Calculated properties

Calculations on tetrakis(dimethylamido)hafnium adsorbed on a full inhibitor layer of phenylphosphonic acid (bound by PhPO3H2 + OH* → PC6H5O3* + H* + H2O; 3.3 per nm²), less one molecule per cell, on amorphous HfO2 film surface with an areal OH density of 6.7/nm² (1.19 nm² surface unit cell) with ωB97M-V//r2SCAN+rVV10 (remark: not checked against measurements; one patch of a glass that a learned potential made) yield a molecular adsorption energy (negative if bound) of -1.17 eV. With RPBE//r2SCAN+rVV10, we obtain for H2 adsorbed on a full inhibitor layer of 2,2,6,6-tetramethyl-3,5-heptanedione (enol) (bound by Hthd → C11H19O2* + ½ H2; 1.3 per nm²) on clean (110) facet of Mo (1.54 nm² surface unit cell) (remark: r2SCAN+rVV10 missed its lab check on layers' densities and losses; a bond of the adsorbed molecule is much longer than in the gas) a molecular adsorption energy (negative if bound) of -0.12 eV.